First-principles data

PET-OMat-S+D3(BJ) (machine-learned potential) gives Ga7AlP2As6 (space group R3) a Hill shear modulus of 45.64 GPa, a polycrystalline Young's modulus (Hill) of 112.1 GPa, an elastic modulus C<sub>11</sub> of 131.0 GPa, an elastic modulus C<sub>12</sub> of 43.26 GPa, an elastic modulus C<sub>13</sub> of 35.12 GPa and an elastic modulus C<sub>33</sub> of 128.7 GPa.